Calculated properties

* PdNiAu₂Sn₄ (P2/m, monoclinic), substitutional aluminum impurity at the tin site (Al_Sn) (6-fold site), 1-in-16 replacement: MACE-MPA-0 (machine-learned potential) substitutional energy -0.18 eV
* VMo (Pmmn, orthorhombic): r²SCAN a 3.076 angstrom, unit-cell parameter b 4.367 angstrom, lattice constant c 8.570 angstrom
* CdZn₃Se₂Te₂ (Amm2, orthorhombic), substitutional bismuth impurity at the tellurium site (Bi_Te) (next to 2 Cd and 2 Zn), 1-in-8 replacement: r²SCAN total magnetization of the cell 1 μB, largest atomic spin magnetic moment 0.235 μB
* π-Mg₃FeAl₉Si₅, substitutional cadmium impurity at the aluminum site (Cd_Al) (3-fold site), 1-in-18 replacement: r²SCAN near-Fermi-level density of states (DOS, window half-width ≈ 0.4 eV) 0.201 states/eV per atom
* BaCa₄TeSe₄ (C2/m, monoclinic): PET-OMAD-S (machine-learned potential) average volume per atom 28.3 Å³ per atom
* VPd₁₄Al (P4/mmm, tetragonal), neutral vanadium antisite on the palladium site (site 4 of 5), 32 atoms/cell: r²SCAN near-Fermi-level density of states (DOS, window half-width ≈ 0.4 eV) 0.944 states/eV per atom, spin polarization near the Fermi level 20.63 %, total magnetization of the cell 4.317 μB, largest atomic spin magnetic moment 1.567 μB
* FeIr2 (C2/m): MACE-MPA-0 (machine-learned potential) (remark: not the ground state; without LO-TO splitting) highest phonon wavenumber at q = 0 (without LO–TO splitting) 220 1/cm
* beta-MnB₄O₇, substitutional tin impurity at the boron site (Sn_B) (site 1 of 2), 1-in-16 replacement: r²SCAN a 10.98 angstrom, unit-cell parameter b 6.717 angstrom, lattice constant c 5.411 angstrom, mean distance between the dopant and its 4 nearest neighbours 2.007 angstrom, change in cell volume per atom 6.110 %
* PbCdZn₆Se₈ (P4̄2m, tetragonal): HSE calculated widest gap in the density of states around EF 1.022 eV, calculated HOMO-LUMO gap 1.022 eV
* Ba2Ta2O7 (Cmcm), K substituting for Ba (12-fold site), 1 in 8: r²SCAN+D3(BJ) substitutional energy 4.81 eV
* TaPd9Sb2 (P4/mmm): PBEsol+SOC formation energy from the elements -0.42 eV per atom
* Ba₃Pd₄Zn₄ (I4̄3m, cubic): r²SCAN+SOC near-Fermi-level density of states (DOS, window half-width ≈ 0.4 eV) 0.532 states/eV per atom